* monoclinic Ge1 O4 Si1 (P2₁/c, #14): r²SCAN formation energy -2.33 eV per atom
* tetragonal As1 O8 P1 Y2 (I4̄m2, #119): rSCAN (remark: doubtful: it includes the strain energy of another functional's geometry) formation energy -2.94 eV per atom
* WMoO6 (Pm), sheet, 1 layer: LAK (remark: doubtful: it includes the strain energy of another functional's geometry) formation energy -2.22 eV per atom
* PtS2 (P-3m1): PBE+D3(BJ) formation energy -0.46 eV per atom; vs expt.: formation enthalpy -108.8 kJ/mol
* orthorhombic Pd1 Si2 Ti1 (Pmn2₁, #31): LDA (remark: doubtful: it includes the strain energy of another functional's geometry) formation energy -0.59 eV per atom
* orthorhombic Ge1 Pt2 Si3 Zr2 (Pmm2, #25): LDA formation energy -0.72 eV per atom
* rhombohedral potassium bismuthate (R3̄, #148): PBEsol (remark: doubtful: it includes the strain energy of another functional's geometry) formation energy -1.24 eV per atom
* triclinic H1 O5 P1 Zn2 (P1̄, #2): PBE (remark: doubtful: it includes the strain energy of another functional's geometry) formation energy -1.74 eV per atom
* ZrSn3S8 (C2/m), sheet, 1 layer: revTPSS (remark: doubtful: it includes the strain energy of another functional's geometry) formation energy -0.71 eV per atom
* tetragonal Ba1 Ca2 Mo2 O12 Sr3 (P4̄m2, #115): PBE formation energy -2.66 eV per atom
* rhombohedral tantalum disulfide (R3̄m, #166): PBE+D3(BJ) formation energy -1.14 eV per atom; vs expt.: TaS2 (phase not stated): formation enthalpy -354 kJ/mol (298.15 K)
* triclinic Al3 Ga4 In1 Sb8 (P1, #1): revPBE (remark: doubtful: it includes the strain energy of another functional's geometry) formation energy -0.15 eV per atom
* tetragonal O10 Sr1 (P4/mcc, #124): MACE-MPA-0 (machine-learned potential) (remark: doubtful: it includes the strain energy of another functional's geometry) formation energy -0.58 eV per atom
* CuPt-ordered InGaAs2 (R3m): PET-OMAD-S (machine-learned potential) formation energy -0.23 eV per atom
* trigonal Al2 Ga1 P3 (P3m1, #156): PBE (remark: doubtful: it includes the strain energy of another functional's geometry) formation energy -0.55 eV per atom
* monoclinic Pb5 Se4 Te1 (C2/m, #12): PET-OMat-S (machine-learned potential) formation energy -0.53 eV per atom
* trigonal magnesium silicon arsenide (P3m1, #156): PBEsol formation energy -0.11 eV per atom
* monoclinic Al1 Ga3 In4 S3 Se5 (Pm, #6): PBE+D3(BJ) formation energy -0.56 eV per atom
* trigonal Al3 As2 Sb1 (P3m1, #156): PBE formation energy -0.34 eV per atom
* rhombohedral GST124 (R3m, #160), atomically thin sheet, number of layers: 1: LDA formation energy -0.05 eV per atom
* Ga3PAsSb (P3m1): MS2 (remark: doubtful: it includes the strain energy of another functional's geometry) formation energy -0.24 eV per atom
* tetragonal S1 Se2 Te1 Zn4 (P4̄2m, #111): PBEsol+D3(BJ) formation energy -0.56 eV per atom
* tetragonal Hg3 Mg1 Te4 (I4̄2m, #121): SevenNet-l3i5 (machine-learned potential) formation energy -0.34 eV per atom
* tetragonal Ag1 In4 Ni1 (I422, #97): SevenNet-0 (machine-learned potential) formation energy -0.05 eV per atom
* Zr6CN5 (P-3m1): AM05 formation energy -1.71 eV per atom
* rhombohedral dimolybdenum nitride (R3̄m, #166): PBE formation energy -0.26 eV per atom; vs expt.: Mo2N (phase not stated): formation enthalpy -19.5 kcal/mol, or -0.282 eV/atom (298.15 K, combustion calorimetry)
* hexagonal Pa1 Pt3 (P6₃/mmc, #194): PBEsol formation energy -1.01 eV per atom
* triclinic As1 Ca8 I4 P2 Sb1 (P1̄, #2): PBE formation energy -1.41 eV per atom
* In10Al2AsPSb10 (P1): LDA formation energy -0.10 eV per atom
* tetragonal F1 Sb1 Se2 Sr1 (P4/nmm, #129), atomically thin sheet, number of layers: 1: PBEsol+D3(BJ) (remark: doubtful: it includes the strain energy of another functional's geometry) formation energy -1.74 eV per atom
* triclinic K2 Li8 Nb1 O10 Ta1 (P1, #1): vdW-DF2 (remark: doubtful: it includes the strain energy of another functional's geometry) formation energy -2.60 eV per atom
* trigonal Ag2 Au1 (P3̄m1, #164): PBEsol formation energy -0.03 eV per atom